Calculated properties

| compound | space group | system | functional | remark | result |
|---|---|---|---|---|---|
| hexagonal germanium oxide | - | nitrogen-on-oxygen substitution | r2SCAN | the host may rearrange around N_O(+2) | E(+2/+1) - E$_{VBM}$ 0.15 eV |
| InAlP2 | I-42d | (001) surface, ending in half a plane of InAl over 2 P, from the bulk band edges | r2SCAN | - | EA 3.20 eV |
| Zn$_{5}$Te$_{4}$S | Imm2, No. 44 | europium-on-zinc substitution, 2a position with (x, y, z) = (0, 0, 0) | r2SCAN+rVV10 with HSE06 band edges | - | number of unpaired electrons in the 0 charge state 7 |
| (1 0 $\bar{1}$) CsOH·3H$_{2}$O surface | P2$_{1}$/c, No. 14 | top layer H, then CsH, from the bulk band edges | r2SCAN+rVV10 | - | EA 0.66 eV |
| silver tellurite (Ag$_{2}$TeO$_{3}$) | P2$_{1}$/c, No. 14 | (1 0 0) slab, top layer Ag$_{2}$O, then TeO | r2SCAN | - | half the trace of the surface stress tensor (tensile positive) 0.3 N/m |
| (0 0 1) Hf$_{4}$ZrC$_{4}$ surface | I4/m, No. 87 | top layer Hf$_{4}$ZrC$_{4}$, then Hf$_{4}$ZrC$_{4}$ | r2SCAN | - | outward displacement of the outermost C atoms relative to the slab centre 0.01 Å; outward displacement of the outermost Hf atoms relative to the slab centre -0.09 Å; outward displacement of the outermost Zr atoms relative to the slab centre 0.03 Å |
| (1 0 0) Sm(NH$_{2}$SO$_{3}$)$_{3}$·H$_{2}$O surface | P$\bar{1}$, No. 2 | top layer a half-occupied layer of O, then O, from the bulk band edges | r2SCAN+rVV10 | 4f levels left out | EA 2.17 eV |
| phenacite-type germanium(IV) nitride | - | neutral germanium vacancy, Ge-rich growth conditions | r2SCAN | - | E$_{form}$ 7.29 eV |
| tetragonal barium tungstate | - | - | r2SCAN | - | mean atomic volume 16.8 Å3/atom |
| cinnabar mercuric telluride | - | fluorine-on-tellurium substitution, under the most favorable growth conditions for the defect | r2SCAN+rVV10 with HSE06 band edges | - | defect formation energy at the valence band maximum (q = +1) 0.36 eV; defect formation energy at the valence band maximum (q = 0) 1.18 eV; defect formation energy at the valence band maximum (q = -1) 1.19 eV |
| indium(III) phosphide (InP) | - | pair made of a sulfur-on-phosphorus substitution and a silicon-on-indium substitution | HSE06 | shallow levels aren't counted | highest stable charge state 2 e; most negative stable charge state 1 e |
| (0001) ScHfN$_{2}$ surface | R$\bar{3}$m, No. 166 | top layer a half-occupied layer of Sc, then N | r2SCAN | - | outward displacement of the outermost Sc atoms relative to the slab centre -0.20 Å |